Simulation summary

MgSr (space group Pm-3m) by DFT-LDA → bulk modulus 23 GPa
Zr3Ir (space group Pm-3n) by r2SCAN meta-GGA → theoretical electronic band gap 0.00 eV [experiment: Zr3Ir (I-42m): band gap 0 eV (a metal, no gap)]
BaPd2Zn (space group Pmmn) by SevenNet-l3i5 (machine-learned potential) → cell volume per atom 24.3 Å3/atom
AsS2 (space group R-3m) by r²SCAN+D4 (remark: doubtful: it includes the strain energy of another functional's geometry) → enthalpy of formation -0.03 eV atom⁻¹